First-principles data

Task: estimate the DFT-PBE result for ordered Ge0.5Si0.5O2 (space group Imm2, orthorhombic) (remark: doubtful: it includes the strain energy of another functional's geometry).
Answer: relative energy E_rel (reference: P-421m ordering) 4.564 meV atom⁻¹